Computed values

formula  space group  theory  result
LaZrO2N  Pnma  r2SCAN  density 6.51 g/cm³; energy above competing phases 19 meV/atom; cohesive energy 7.06 eV/atom
TiCdI6  R3  r2SCAN+D4  density 5.03 g/cm³